DFT results

- pristine (-111) facet of m-ZrO<sub>2</sub>, surface Zr atom (bonded to 6 O and H; 0.9 Å below the adsorbate-free surface's top heavy atom) beside reacted B2H6 (rearranged), at a coverage of 0.75/nm²: HSE06 ΔSCF on r2SCAN+rVV10 geometries (remark: its lab check passed, but had no case like this; other products may be lower; less sure for a transition metal in a compound) Zr 3d5/2 chemical shift referenced to the substrate's own Zr 3d5/2 line 0.04 eV
- AlN(10-10) fully covered by NH<sub>2</sub> on the top Al sites and H on the top N sites, one per site, reaction N-H* + N-AlMe(OiPr)* → (N)2Al(OiPr)* + CH4 (later ligand exchange; following N-H* + AlMe2(OiPr) → N-AlMe(OiPr)* + CH4; the grafted Al is bonded to one N and one NH2 of the surface), 0.93 nm² supercell: ωB97M-V//r2SCAN+rVV10 (remark: r2SCAN+rVV10 missed its lab check on barriers; may be largely strain) reaction barrier 1.82 eV, reverse barrier height with respect to the products in their adsorbed state 1.40 eV
- VSi<sub>2</sub> (vanadium disilicide) (P6<sub>2</sub>22), vanadium atoms randomly occupying silicon lattice sites, Si-site fraction 18%, overall site fraction 12.2/100: r2SCAN on PBEsol geometries density of states at the Fermi level 0.53 states/(eV atom)
- monoclinic HfO2 (P21/c), Ta migration by the interstitial mechanism, path: the lowest for long-range travel along one line, charge +2: HSE06 (remark: not checked against measurements) diffusion energy barrier 2.77 eV
- H_O (one H on an O site) in amorphous In-Ga-Zn oxide with In:Ga:Zn = 4:1:1: r2SCAN (remark: a learned potential made the glass; not checked against measurements; in r2SCAN it would probably ionise first at some sites) standard deviation among sites of the lowest single-hop barrier for hydrogen hopping from a metal to a hydroxyl, charge state +1 0.24 eV, std. dev. of the lowest single-hop energy barrier over sites, H migration among metal sites, charge state +1 0.73 eV
- single N-for-O substitution in amorphous-phase InGaZnO<sub>4</sub>, on a threefold-coordinated O site with In neighbors at 2.05, 2.06 and 2.12 Å in the pristine host: DD-PBE0 (remark: a learned potential made the glass; not checked against measurements, and a related check on crystals missed; a single hole may be bound too weakly; one site in one model; includes a lasting rearrangement of the glass) charge-state transition level (+/0) under the CBM 1.60 eV, charge-state transition level (+/0) referenced to the VBM 1.75 eV
- clean TiN (100) facet, reaction Mo(NMe2)4 → C8H23MoN4* + H* (by C-H scission, on the surface's metal atoms; Mo(NMe2)4 = tetrakis(dimethylamido)molybdenum) at a full inhibitor layer of butanethiol (bound by BuSH → C4H9S* + ½ H2; 5.6 per nm²), less one molecule per cell,, surface cell area 1.78 nm²: optB88-vdW//r2SCAN+rVV10 (remark: not checked against measurements; from a constrained structure, not a true saddle; the inhibitors move aside, over an unknown barrier; the reference layer relaxed to a lower form) apparent activation energy relative to the separated reactants 3.13 eV, transition-state energy difference between the inhibited and uninhibited surfaces (inhibited − uninhibited, each at its best site) 5.80 eV
- diamond cubic Si (Fd-3m), vacancy of Si next to a vacancy of Si, net spin 0 μB at charge 0 and 1 μB at charge -1: r2SCAN (remark: may be a broken-symmetry spin state; the spin is unsure; this method missed its lab check) charge-state transition level (0/-) referenced to the VBM 0.50 eV, charge-state transition level (0/-) under the CBM 0.28 eV
- As in place of one Al atom 1.1 Å below the Al-terminated Al3Ta(110) surface: rev-vdW-DF2 (remark: this method missed its lab check on pure metals) substitution energy of As for Al (As referenced to gas-phase AsH<sub>3</sub> minus 3/2 H<sub>2</sub>, Al to solid Al) -0.34 eV, ΔE<sub>seg</sub> (this site minus the equivalent site at 4.0 Å depth) -0.41 eV
- bare Co(0001), reaction MoCl5 → MoCl4* + Cl* at a full inhibitor layer of 3-hexyne (bound by hexyne → C6H9* + ½ H2; 3.4 per nm²), 1.47 nm² cell: optB88-vdW//r2SCAN+rVV10 (remark: not checked against measurements; from a constrained structure, not a true saddle; the adsorbed precursor is ionized, so this holds only at about one per cell) ΔE‡ (from the adsorbed state) 0.45 eV
- amorphous oxide of In and Ga in the atomic ratio 1:5, Ga atom (bonded to 5 O; 2.47 Å from the defect) at interstitial H (charge -1; as H on metal; nearest metals Ga at 1.7 Å, In at 2.3 Å, Ga at 2.5 Å, In at 2.8 Å and In at 3.1 Å): HSE06 on r2SCAN geometries (remark: such values missed their lab check; a learned potential made the glass; usually not the lowest form at this charge) ⁷¹Ga NMR quadrupolar coupling parameter C_Q -14.0 MHz
- pristine platinum (111) surface, one impact of a neutral 4 eV Xe atom, 45° off-normal incidence, aimed along a line 1.69 Å from one top-layer Pt atom and 0.41 Å from another, substrate temperature 0 K, depths relative to the highest substrate atom, negative above it: r2SCAN molecular dynamics (remark: one trajectory, not a mean) E<sub>k</sub>(slab) after 143 fs 0.56 eV, E<sub>k</sub>(slab) after 179 fs 0.52 eV, E<sub>k</sub>(slab) after 245 fs 0.42 eV, E<sub>k</sub>(slab) after 305 fs 0.58 eV, E<sub>k</sub>(slab) after 365 fs 0.59 eV, E<sub>k</sub>(slab) after 425 fs 0.50 eV
- free pair of neutral yttrium and mercury atoms, best candidate found for the electronic ground state: scalar-relativistic r2SCAN energy of the next electron configuration found above the lowest at 0.4 Å separation 0.23 eV, energy of the next electron configuration found above the lowest at 0.45 Å separation 0.81 eV, energy of the next electron configuration found above the lowest at 0.6 Å separation 0.23 eV, energy of the next electron configuration found above the lowest at 0.7 Å separation 0.08 eV, energy of the next electron configuration found above the lowest at 0.8 Å separation 0.30 eV, energy of the next electron configuration found above the lowest at 0.9 Å separation 0.29 eV
- reaction CH3NH* → CH3N* + H* on Si-terminated ZrSi2(021) (axes c < a < b): rev-vdW-DF2 (remark: not checked against measurements) reaction energy with each species adsorbed separately -0.11 eV
- aqueous [SeO2(OH)2], tetrahedral, singlet: ωB97M-V/SMD//B3LYP-D4 with 12 explicit outer waters (remark: a structure keeps a stray imaginary mode; a species often fell apart among outer waters) total IAO charge on the outer water molecules 0.28 e
- hydroxylated α-Al<sub>2</sub>O<sub>3</sub>(0001) surface with 15.3 bridging OH groups per nm², band of the bend of OH bonded to two Al (the 2nd highest in wavenumber of 3 such; one mode per cell) at the reacting site before the step O-H* + HfCl4 → O-HfCl3* + HCl, 1.4 nm² surface cell: PBEsol (remark: not checked against measurements; less sure, as it couples to atoms that were held; rough, from few k-points) absolute IR intensity A per cell (E ∥ surface, both directions summed) 13 km/mol
- HfZrO<sub>4</sub> (HZO) (Pc), Sb substitutional on Hf (SbHf), polar orthorhombic phase, Hf and Zr in alternate (001) planes, charge -1, atom: O with 2 Zr at 2.09 to 2.20 Å, 1 Hf at 2.10 Å and 1 Sb at 2.56 Å, 2.6 Å from the defect: r2SCAN ΔSCF (remark: such values missed their lab check) O 1s XPS chemical shift vs. the equivalent site in the defect-free crystal -0.77 eV, ΔE<sub>B</sub>(O 1s) relative to the perfect-crystal O site average -0.54 eV, initial-state term of ΔE<sub>B</sub>(O 1s) (defective minus perfect crystal, same site) -0.57 eV, core-hole screening component of the oxygen 1s XPS chemical shift vs. the same crystallographic site in the defect-free crystal -0.20 eV
- amorphous In-Ga oxide (In:Ga = 1:1), O atom (bonded to 1 In and 2 Ga at 1.81 to 2.21 Å), defect-free, quenched sample 4: LAK on r2SCAN geometries (remark: such values missed their lab check; a learned potential made the glass) NQCC C_Q for ¹⁷O 4.60 MHz
- bare TiSi<sub>2</sub> (001) substrate (C54 phase), surface Ti atom (bonded to H and 8 Si, and to Si of the adsorbate; level with the adsorbate-free surface's top heavy atom) beside intact adsorbed trisilylamine, at a coverage of 0.64/nm²: r2SCAN+rVV10 (remark: the thin slab distorts; the surface is metastable, as it has a lower form; at best metastable, as a reacted form is lower; a bond of the surface opens) Ti-H bond distance 1.88 Å, shortest Ti-Si bond distance 2.56 Å, maximum Ti–Si bond length 2.93 Å, distance from surface Ti to the bonded Si atom of the adsorbate 2.63 Å
- free pair of neutral xenon and barium atoms, lowest-energy state found, ratio of the interatomic potential to the unscreened nuclear repulsion: scalar-relativistic r2SCAN (remark: not checked against measurements) Coulomb screening factor for atoms 3.75 Å apart 1.15e-05, Coulomb screening factor for atoms 4 Å apart 8.76e-06, Coulomb screening factor for atoms 4.4 Å apart 5.94e-06
- the gas-phase abstraction SiH2Cl2 + OH → SiHCl2 + H2O: ωB97X-D3(BJ) reaction entropy change ΔS at 298 K and a pressure of 1 bar 14.9 J/(mol K), ZPE correction to ΔH<sub>rxn</sub> 8.5 kJ/mol
- ScCl (scandium monochloride) (R-3m): optB88-vdW//rev-vdW-DF2 (remark: not checked against measurements; open d shells are described poorly without a U) Gibbs free energy of formation at 200 °C from solid Sc and Cl<sub>2</sub> gas at 1 bar (harmonic approximation) -1.435 eV atom⁻¹, Gibbs free energy of formation at 300 °C from solid Sc and Cl<sub>2</sub> gas at 1 bar (harmonic approximation) -1.396 eV atom⁻¹, Gibbs free energy of formation at 400 °C from solid Sc and Cl<sub>2</sub> gas at 1 bar (harmonic approximation) -1.357 eV atom⁻¹
- polar o-ZrO<sub>2</sub> with 6.25% of the cations replaced by In and 1.56% of the O sites left vacant as compensation, Zr<sub>30</sub>In<sub>2</sub>O<sub>63</sub> SQS (one configuration), (001) film, in-plane strain +2% biaxial, single domain, long axis labelled 1, polarization axis labelled 3 with its sense taken from the fluorite parent: LDA (remark: not checked against measurements) elastic stiffness C<sub>44</sub> 77 GPa, elastic stiffness C<sub>55</sub> 71 GPa, elastic stiffness C<sub>66</sub> 97 GPa
- (In, Ta) co-doped rutile TiO<sub>2</sub> with 2 In and 2 Ta on Ti sites in 8 formula units, lowest arrangement found, stress-free, space group Ima2, the ideal rutile cell's axes a ≤ b, single domain at 0 K and fixed strain: LDA (remark: the same calculation in r2SCAN+rVV10 missed its lab check; undoped rutile TiO2 comes out much too soft) smallest principal static dielectric constant ε<sub>s</sub>,min 31.6, middle principal value of the diagonalised static permittivity tensor 82.9, largest principal component of the total (electronic + ionic) static dielectric tensor 161